compound & symmetry & system & method & remark & top zone-centre optical mode [cm-1] & measured \\
\hline
MoPd₄ & #166 & +1.5% isotropic strain within the (0001) plane & DFT (PBEsol) & without LO-TO splitting & 246 & - \\
LiNbF₆ & #12 & - & PET-MAD-S 1.6 (machine-learned potential) & without LO-TO splitting & 680 & - \\
Ba3CaTe4 & Cmmm & -1% biaxial strain in the (001) plane & DFT (PBEsol) & without LO-TO splitting & 155 & - \\
Hg₃SeTe₂ & #186 & - & r2SCAN meta-GGA & without LO-TO splitting & 161 & - \\
PdAu2In4 & R-3m & - & DFT (PBEsol) & without LO-TO splitting & 183 & - \\
SnBrI₃ & #4 & pressurized to 2 GPa & PET-OMAD-S+D3(BJ) (machine-learned potential) & without LO-TO splitting & 260 & - \\
Sn3Si2 & Imm2 & - & GFN1-xTB (tight binding) & without LO-TO splitting & 426 & - \\
ZnAlSbTe & R3m & +2% uniaxial strain along [1-100] & r2SCAN meta-GGA & without LO-TO splitting & 317 & - \\
AuCd-type NbPt & - & under +1.8% shear between [010] and [001] & HSE06 hybrid DFT & without LO-TO splitting & 209 & - \\
HfZrTiS6 & P312 & - & HSE06+D3(BJ) & without LO-TO splitting & 362 & - \\
ZrIr₂Zn & #123 & +1.5% isotropic strain within the (110) plane & PET-OMat-S (machine-learned potential) & without LO-TO splitting & 206 & - \\
Sr₂PtZn₃ & #166 & - & DFT (PBEsol) & without LO-TO splitting & 157 & - \\
Ba2SrNa & F-43m & - & MACE-MPA-0 (machine-learned potential) & without LO-TO splitting & 85 & - \\
In₄NSbPAs & #8 & uniaxial [010] strain of -0.75% & r2SCAN meta-GGA & without LO-TO splitting & 493 & - \\
Ti2WCu & P4/mmm & - & r2SCAN meta-GGA & without LO-TO splitting & 299 & - \\
Cd₃MoN₄ & #31 & - & r2SCAN meta-GGA & without LO-TO splitting & 848 & - \\
Mg₂CuAlSe₄ & #121 & - & AM05 & without LO-TO splitting & 341 & - \\
PtSeTe & #164 & uniaxial [11̄00] strain of -2.25% & optB88-vdW & without LO-TO splitting & 202 & - \\
γ-GaSe & #160 & - & HSE06+D3 & without LO-TO splitting & 312 & highest zone-centre phonon 307.4 cm⁻¹ (γ, single crystal, 298 K, A1 mode, Raman scattering) \\
SrCuNiZn₂ & #63 & - & DFT (PBEsol) & without LO-TO splitting & 221 & - \\
Ba₂LaTaO₆ & #148 & uniaxial [11̄00] strain of +1.6% & HSE06 hybrid DFT & without LO-TO splitting & 788 & - \\
IrPtGeSi & #26 & - & DFT (PBEsol) & without LO-TO splitting & 419 & - \\
wolframite-type ScTaO₄ & #13 & uniaxial [010] strain of -2% & DFT (PBEsol) & without LO-TO splitting & 821 & - \\
VIr3 & Pm-3m & -1.5% uniaxial strain along [001] & DFT (PBEsol) & without LO-TO splitting & 194 & - \\